| crystal | symmetry | case | functional | result |
|---|---|---|---|---|
| rhombohedral Ta2Cr2O11 | R-3m, no. 166 | - | rVV10 | modulus of rigidity (Hill average) 36.17 GPa; Hill-averaged Young's modulus 85.82 GPa; elastic modulus C11 176.3 GPa; elastic modulus C12 60.01 GPa; elastic modulus C13 25.30 GPa |
| monoclinic TiCoNi4Al4 | Cm, no. 8 | - | SevenNet-l3i5 (machine-learned potential) | average volume per atom 12 Å³/atom |
| rhombohedral Y2Fe17N3 | R-3m | - | GGA-PBEsol | density of states within about 0.4 eV of the Fermi energy 0.975 states/eV per atom; spin polarisation near the Fermi level -9.21 %; maximum local spin moment 2.525 Bohr magnetons |
| rhombohedral BiCrF6 | R-3, no. 148 | point defect V(Bi)^{×}, supercell of 32 atoms | GGA-PBEsol | computed maximum gap around the Fermi energy 1.168 eV; computed energy gap between occupied and unoccupied states 0.000 eV |
| Ta3Te4 | P63/m | - | PET-OMat-S (machine-learned potential) | modulus of rigidity (Hill average) 33.22 GPa; Hill-averaged Young's modulus 84.42 GPa; elastic modulus C11 85.66 GPa; elastic modulus C12 34.98 GPa; elastic modulus C13 51.43 GPa; elastic modulus C33 123.1 GPa |
| monoclinic GeSi2O6 | C2/c, no. 15 | - | HSE | computed maximum gap around the Fermi energy 6.678 eV; computed energy gap between occupied and unoccupied states 6.678 eV |
| monoclinic AgS2 | Cc, no. 9 | point defect V(S)^{×} (site 4 of 4), 36-atom cell, S-rich growth conditions | GGA-PBEsol | E_f 0.4 eV |
| orthorhombic Cd2GeAs4 | Pnma, no. 62 | point defect Mn(Cd), 1 of 8 replaced | PET-OMat-S (machine-learned potential) | energy of substitution 0.6 eV |